Simulation summary

Calculations on a (100) slab of monoclinic RuRh5 (No. 12) (11.3 Å film) with GGA-PBEsol yield a work function of 5.07 eV. Calculations on a (001) slab of monoclinic W2MoSi4Ge2 (No. 5) (6.7 Å film) with GGA-PBE yield a work function of 4.40 eV. Calculations on a sheet of TaMoS2Se2 (Pm) (2 layers) with PBE+D3(BJ) yield a work function of 5.68 eV. Calculations on a (001) slab of orthorhombic ZrSi2 (No. 63) (7.4 Å film) with GGA-PBE yield a work function of 4.29 eV. Experiment gives ZrSi2 (Cmcm) a work function of 3.9 eV (approximate mid-value of reported values). Calculations on a (10-10) slab of L11 PtCu (6.3 Å film) with GGA-PBE yield a work function of 5.13 eV. Calculations on a (0001) thin film of Te (about 8 Å thick, with Se for the outermost Te) with r2SCAN+D3(BJ) yield a work function of 5.19 eV. Calculations on a (110) thin film of MgTiAgTl (about 10 Å thick, with Ga for the outermost Tl) with r²SCAN (remark: doubtful) yield a work function of 4.00 eV. With LDA, we obtain for the (010) surface of CoNiSi2 (Pmn21) (10.3 Å film) a work function of 5.13 eV. Calculations on a (110) slab of tetragonal TiAuCu2 (No. 123) (4.5 Å film) with BLYP yield a work function of 3.82 eV. With GGA-PBE, we obtain for a (001) thin film of CoP (about 11 Å thick, with B for the outermost P) a work function of 4.79 eV. With GGA-PBE, we obtain for a (110) slab of MoSi2-type FeAl2 (10.5 Å film) (remark: doubtful) a work function of 4.38 eV. With RPBE, we obtain for a (001) slab of monoclinic TiGeSi (No. 15) (4.4 Å film) a work function of 3.70 eV. With GGA-PBEsol, we obtain for a sheet of TaSnSe4 a work function of 5.30 eV. Calculations on the (001) surface of FeVSi2 (P21) (9.1 Å film) with LDA (remark: doubtful) yield a work function of 4.04 eV. Calculations on a (010) slab of monoclinic ordered PtGe0.5Si0.5 (No. 11) (7.3 Å film) with LDA yield a work function of 5.00 eV. Calculations on a (001) slab of orthorhombic CrGeTe2 (No. 58) (8.1 Å film) with GGA-PBE yield a work function of 4.28 eV. Calculations on a (0001) slab of rhombohedral Pt2Bi3Sb (No. 148) (7.9 Å film) with r²SCAN yield a work function of 4.17 eV. With r2SCAN+rVV10, we obtain for a (110) slab of cubic TiTaRu2 (No. 225) (8.8 Å film) a work function of 4.72 eV. Calculations on a (110) slab of cubic NaIn (No. 221) (10.7 Å film) with LDA yield a work function of 2.31 eV. Calculations on a (11-20) slab of trigonal TaWMo (No. 156) (11.3 Å film) with GGA-PBE yield a work function of 4.62 eV. Calculations on a (110) slab of B2 AlPd (No. 221) (8.6 Å film) with GGA-PBEsol yield a work function of 4.80 eV. With PW91, we obtain for a (11-20) thin film of Sb (about 9 Å thick) a work function of 4.40 eV. Calculations on a (0001) slab of hexagonal TaSi2 (6.6 Å film) with r2SCAN+SOC yield a work function of 4.23 eV. In experiments on TaSi2 (P6222), the work function is 4.71 eV (298 K). With r²SCAN, we obtain for a (11-20) slab of trigonal BaCaGa4P4 (No. 164) (5.9 Å film) a work function of 3.98 eV.